DFT results

Crystal	System	Method	Remark	Minimum bond length from adsorbed-species aluminum to surface cobalt [angstrom]	Minimum Al-Al bond length between adsorbate and surface [angstrom]	Minimum bond length from adsorbed-species chlorine to surface aluminum [angstrom]	Minimum bond length from adsorbed-species iodine to surface aluminum [angstrom]	Internal Al-Cl bond length of the adsorbate [angstrom]	Maximum Al–I bond distance in the adsorbate [angstrom]
AlClI₂ on the Al/Co-terminated (110) surface of CoAl at an initial Cl coverage of 6.6 atoms nm⁻²	slab cell with a surface area of 0.91 nm²	rev-vdW-DF2	the layer rearranges into a higher form than its reference, and a lower one may exist	2.37	3.05	2.44	2.87	2.30	2.68